r2SCAN gives trigonal Hf<sub>2</sub>LiNi<sub>3</sub>Al<sub>2</sub> [#156] a density of states within about 0.2 eV of the Fermi level of 0.550 states/eV per atom. PBEsol gives tetragonal Ti<sub>2</sub>MnFeNi<sub>2</sub>Al<sub>2</sub> [#115] a density of states within about 0.2 eV of the Fermi level of 0.547 states/eV per atom, a spin polarisation near the Fermi level of 12.04 %, a largest spin moment on one atom of 0.498 μB, a magnetocrystalline anisotropy (positive for an easy axis) of -0.001 meV/atom, a magnetocrystalline anisotropy per volume (positive for an easy axis) of -0.010 MJ/m³ and an orbital moment of the most magnetic element of 0.011 μB. r2SCAN gives orthorhombic Ta<sub>3</sub>NbN<sub>4</sub> [#44] (+0.5% biaxial strain in the (010) plane) a density of states within about 0.2 eV of the Fermi level of 0.033 states/eV per atom, an energy relative to the unstrained cell of 1.435 meV/atom and a mean in-plane stress, positive in tension of 4.043 GPa. PBEsol predicts that orthorhombic Co<sub>5</sub>Ag<sub>3</sub> [#25] has a density of states within about 0.2 eV of the Fermi level of 1.080 states/eV per atom, a spin polarisation near the Fermi level of -70.39 % and a largest spin moment on one atom of 1.729 μB. HSE06 predicts that UCu2As2 [P-3m1] has a density of states within about 0.2 eV of the Fermi level of 0.114 states/eV per atom, a spin polarisation near the Fermi level of 99.89 % and a largest spin moment on one atom of 1.898 μB. r2SCAN predicts that Ti2CrIr2CuGa2 [P-4m2] has a density of states within about 0.2 eV of the Fermi level of 0.425 states/eV per atom, a spin polarisation near the Fermi level of -26.11 % and a largest spin moment on one atom of 2.239 μB. LDA predicts that tetragonal ScCu<sub>2</sub>Co [#123] has a density of states within about 0.2 eV of the Fermi level of 0.214 states/eV per atom and a mean Fermi velocity of 3.477 10⁵ m/s. optPBE-vdW predicts that monoclinic RuGe [#12] (-2% uniaxial strain along [001]) has a density of states within about 0.2 eV of the Fermi level of 0.674 states/eV per atom.